| Crystal | System | Theory | Remark | Result |
|---|---|---|---|---|
| bare amorphous Al2O3 | one impact of a neutral 15 eV Ar atom, incident along the normal, aimed at a point 0.1 Å from the highest Al atom, on a line that passes 0.10 Å from Al 0.5 Å below the top and 1.69 Å from O at the top, slab at 0 K, at the moment of the greatest force on the projectile | r²SCAN molecular dynamics | the total energy wasn't well conserved; one trajectory, not a mean; a learned potential made the glass | projectile KE 3.79 eV |
| pristine Si0.5Ge0.5(100) in the p(2×2) asymmetric-dimer configuration | one impact of a neutral 50 eV Ar atom, projectile launched perpendicular to the surface, aimed to miss germanium 4.4 Å deep by 0.68 Å and silicon 5.8 Å deep by 1.25 Å, 0 K substrate, depths taken from the highest host atom, negative above it | r²SCAN molecular dynamics | one trajectory, not a mean | kinetic energy of the impinging particle at a simulation time of 536.8 fs 0.24 eV |
| silicon (100) (clean p(2×2) buckled-dimer starting surface, added fluorine coverage 13.5 nm⁻²) | one impact of a neutral 25 eV Ne atom, along the surface normal, aiming point 0.1 Å from the uppermost Si atom, trajectory missing F 0.8 Å above the top by 1.30 Å and F 0.6 Å above the top by 1.50 Å, 0 K slab, depth d > 0 below the host's highest atom, d < 0 above it | r²SCAN molecular dynamics | one trajectory, not a mean | kinetic energy of the impinging particle at a simulation time of 34.4 fs 5.32 eV; kinetic energy of the impinging particle at a simulation time of 43.4 fs 5.54 eV; kinetic energy of the impinging particle at a simulation time of 52.3 fs 5.59 eV; kinetic energy of the impinging particle at a simulation time of 61.2 fs 5.60 eV; kinetic energy of the impinging particle at a simulation time of 70.1 fs 5.59 eV |
| GaN(0001) with three Cl for every four top Ga atoms | one impact of a neutral 25 eV Xe atom, normally incident, aimed 1.42 Å from Cl at height 1.8 Å and 0.16 Å from Ga at depth 0.1 Å, substrate temperature 0 K, depths relative to the highest substrate atom, negative above it | r²SCAN molecular dynamics | one trajectory, not a mean | kinetic energy of the impinging particle at a simulation time of 1.3 fs 25.04 eV; kinetic energy of the impinging particle at a simulation time of 11.6 fs 24.98 eV; kinetic energy of the impinging particle at a simulation time of 22.3 fs 24.45 eV; kinetic energy of the impinging particle at a simulation time of 33.1 fs 22.12 eV; kinetic energy of the impinging particle at a simulation time of 46.7 fs 16.09 eV; kinetic energy of the impinging particle at a simulation time of 62.3 fs 11.87 eV |
| monolayer hexagonal BN (h-BN), freestanding | one impact of a neutral 5 eV Cl atom, normal incidence, on a line 0.71 Å from B and 0.73 Å from N, both at the top, slab at 0 K, depth measured down from the highest host atom, negative above it | r²SCAN molecular dynamics | one trajectory, not a mean | kinetic energy of the impinging particle at a simulation time of 165.9 fs 0.21 eV |
| α-cristobalite SiO2(101) with 4.9 single silanols per nm², after adding 2.5 HCl per nm² | one impact of a neutral 25 eV Ar atom, incident along the normal, on a line that passes 1.64 Å from O 0.3 Å below the top and 1.97 Å from H at the top, slab at 0 K, depths below the host's highest atom, negative above it | r²SCAN molecular dynamics | the total energy wasn't well conserved; one trajectory, not a mean | kinetic energy of the impinging particle at a simulation time of 427.7 fs 0.66 eV |
| initially bare W(110), after adding 14.2 F per nm² | one impact of a neutral 15 eV Ar atom, incident along the normal, aimed at a point 0.1 Å from the middle of the widest gap between the top atoms, on a line that passes 1.92 Å from F 1.6 Å above the top and 1.74 Å from F 1.2 Å above the top, slab at 0 K, depths below the host's highest atom, negative above it | r²SCAN molecular dynamics | one trajectory, not a mean | kinetic energy of the impinging particle at a simulation time of 1.3 fs 15.02 eV; kinetic energy of the impinging particle at a simulation time of 8.9 fs 14.87 eV; kinetic energy of the impinging particle at a simulation time of 16.6 fs 13.98 eV; kinetic energy of the impinging particle at a simulation time of 24.4 fs 11.10 eV; kinetic energy of the impinging particle at a simulation time of 35 fs 5.08 eV; kinetic energy of the impinging particle at a simulation time of 41.5 fs 1.02 eV |
| initially bare monoclinic HfO2(-111), after adding 5.3 HF per nm² | one impact of a neutral 25 eV Ar atom, incidence along the surface normal, lateral distance 1.68 Å to the H atom 0.8 Å below the top and 1.51 Å to the O atom 1.7 Å below the top, slab temperature 0 K, at peak projectile force | r²SCAN molecular dynamics | the total energy wasn't well conserved; one trajectory, not a mean | projectile KE 0.55 eV |
| bare (0001) surface of β-Si3N4 in a reconstructed form | one impact of a neutral 50 eV Ar atom, angle of incidence 30° (normal = 0°), 0.99 Å from N 1.7 Å below the top and 1.98 Å from Si 1.9 Å below the top, 0 K, depth below the topmost host atom, negative for positions above it | r²SCAN molecular dynamics | one trajectory, not a mean | kinetic energy of the impinging particle at a simulation time of 29.4 fs 17.44 eV; kinetic energy of the impinging particle at a simulation time of 30.5 fs 14.85 eV; kinetic energy of the impinging particle at a simulation time of 63.5 fs 4.72 eV; kinetic energy of the impinging particle at a simulation time of 130.8 fs 2.68 eV; kinetic energy of the impinging particle at a simulation time of 176.8 fs 4.67 eV; kinetic energy of the impinging particle at a simulation time of 215.7 fs 4.98 eV |
| bare (100) face of Ge with tilted dimers in p(2×2) periodicity | one impact of a neutral 50 eV Ar atom, impinging normally, impact parameters 0.78 Å (Ge, 3.0 Å below the top) and 1.28 Å (Ge, 4.4 Å below the top), slab 0 K, depth below the host's uppermost atom, negative if above | r²SCAN molecular dynamics | one trajectory, not a mean | kinetic energy of the impinging particle at a simulation time of 26.7 fs 32.59 eV; kinetic energy of the impinging particle at a simulation time of 30 fs 20.41 eV; kinetic energy of the impinging particle at a simulation time of 89.8 fs 3.08 eV; kinetic energy of the impinging particle at a simulation time of 218.1 fs 0.56 eV; kinetic energy of the impinging particle at a simulation time of 419.1 fs 0.84 eV; kinetic energy of the impinging particle at a simulation time of 608.1 fs 0.88 eV |
| Mo(110)(2×1)-O at half-monolayer coverage, threefold-hollow sites | one impact of a neutral 35 eV Ar atom, impinging along the normal 0.1 Å from the top atom (O), path 0.10 Å from O raised 1.1 Å above the top and 1.65 Å from Mo at the top, 0 K substrate, depth positive below the host's top atom, negative above | r²SCAN molecular dynamics | one trajectory, not a mean | kinetic energy of the impinging particle at a simulation time of 73.2 fs 2.38 eV; kinetic energy of the impinging particle at a simulation time of 91.4 fs 2.56 eV; kinetic energy of the impinging particle at a simulation time of 109.5 fs 2.58 eV; kinetic energy of the impinging particle at a simulation time of 127.5 fs 2.57 eV |
| single-layer MoS2 | one impact of a neutral 25 eV Ne atom, θ = 0°, impact point 0.1 Å from the topmost Mo, trajectory 1.77 Å and 1.80 Å from two uppermost S atoms, T = 0 K, depth measured downward from the host's top atom, negative above it | r²SCAN molecular dynamics | one trajectory, not a mean | kinetic energy of the impinging particle at a simulation time of 32.2 fs 5.72 eV; kinetic energy of the impinging particle at a simulation time of 40.3 fs 7.62 eV; kinetic energy of the impinging particle at a simulation time of 47.9 fs 8.06 eV; kinetic energy of the impinging particle at a simulation time of 55.2 fs 8.15 eV |
| (100) face of MgO with no adsorbed species | one impact of a neutral 25 eV Ar atom, incident along the normal, aimed at a point 0.1 Å from the highest Mg atom, on a line that passes 0.10 Å from Mg at the top and 0.09 Å from O 2.1 Å below the top, slab at 0 K, depths below the host's highest atom, negative above it | r²SCAN molecular dynamics | the total energy wasn't well conserved; one trajectory, not a mean | kinetic energy of the impinging particle at a simulation time of 1.2 fs 25.03 eV; kinetic energy of the impinging particle at a simulation time of 7.1 fs 25.07 eV; kinetic energy of the impinging particle at a simulation time of 13 fs 25.04 eV; kinetic energy of the impinging particle at a simulation time of 18.9 fs 24.13 eV; kinetic energy of the impinging particle at a simulation time of 25.3 fs 14.31 eV; kinetic energy of the impinging particle at a simulation time of 26.8 fs 9.70 eV |